## tetragonal perovskite SrNbO3 (I4/mcm)
DFT-LDA results
DOS near E_F (about ±0.4 eV): 0.259 states/eV per atom

## tetragonal Zr4Ta4SiGe3 (I4mm)
r²SCAN+rVV10 results
DOS near E_F (about ±0.4 eV): 0.417 states/eV per atom

## monoclinic Ti4MoWAl6 (C2/m), +0.8% [010] uniaxial strain
SCAN+rVV10 results
DOS near E_F (about ±0.4 eV): 0.578 states/eV per atom

## monoclinic Ti3Zn6SiGe2 (C2/m)
DFT (r2SCAN) results
DOS near E_F (about ±0.4 eV): 0.330 states/eV per atom
highest Gamma-point phonon wavenumber of the calculated cell: 330.2 cm^-1
alloy formation enthalpy from the P4/mmm parent compounds TiZn2Si and TiZn2Ge: 1.449 meV atom⁻¹

## monoclinic Mo10AlSn (C2/m)
r²SCAN+D3(BJ)-ATM results
DOS near E_F (about ±0.4 eV): 0.802 states/eV per atom

## rhombohedral Ag3Au3O4 (R-3m)
DFT-LDA results
DOS near E_F (about ±0.4 eV): 0.471 states/eV per atom
alloy formation enthalpy from the R-3m parent compounds Au3O2 and Ag3O2: -1.833 meV atom⁻¹

## cubic MnRhBi (F-43m)
hybrid DFT (HSE06) results
DOS near E_F (about ±0.4 eV): 0.533 states/eV per atom
spin polarization near the Fermi level: -5.34 %
maximum atom-resolved spin moment: 4.432 μ_B

## L12 Fe3Ga
DFT-LDA results
DOS near E_F (about ±0.4 eV): 0.819 states/eV per atom
spin polarization near the Fermi level: -18.70 %
maximum atom-resolved spin moment: 2.269 μ_B
measured: Fe3Ga (Fm-3m): ordered moment = 2.18 μB (for Fe, 298 K, site D)

## trigonal HfTe2 (P-3m1)
WC results
DOS near E_F (about ±0.4 eV): 0.306 states/eV per atom

## hexagonal Sc7Ti (P-6m2)
DFT (PBEsol) results
DOS near E_F (about ±0.4 eV): 1.646 states/eV per atom
G_H: 36.02 GPa
Hill-averaged Young's modulus: 90.63 GPa
highest Gamma-point phonon wavenumber of the calculated cell: 242.5 cm^-1
mixing enthalpy (reference states: Ti and Sc, both in space group P63/mmc): 42.40 meV atom⁻¹
Poisson's ratio (Hill): 0.258

## tetragonal RuSn2 (I4/mcm)
hybrid DFT (HSE06) results
DOS near E_F (about ±0.4 eV): 0.434 states/eV per atom

## TaMoC2 (P-6), on the lattice of TaNbC2
SOGGA results
DOS near E_F (about ±0.4 eV): 0.394 states/eV per atom

## PdAu4In (P-1)
optB88-vdW results
DOS near E_F (about ±0.4 eV): 0.331 states/eV per atom

## monoclinic Pt2InF8 (C2/m), +2% biaxial strain parallel to (010)
hybrid DFT (HSE06) results
DOS near E_F (about ±0.4 eV): 0.162 states/eV per atom

## CoRhFeGa (Pmmm)
r²SCAN+rVV10 results
DOS near E_F (about ±0.4 eV): 0.340 states/eV per atom
spin polarization near the Fermi level: 15.31 %
maximum atom-resolved spin moment: 3.246 μ_B
alloy formation enthalpy from the P4/mmm parent compounds Co2FeGa and Rh2FeGa: 15.57 meV atom⁻¹

## monoclinic VNi (P2/m)
DFT (r2SCAN) results
remark: doubtful: the cells may differ in a second way, such as a distortion that only some of them made, so their differences needn't come from the stated change
DOS near E_F (about ±0.4 eV): 0.986 states/eV per atom
highest Gamma-point phonon wavenumber of the calculated cell: 298.0 cm^-1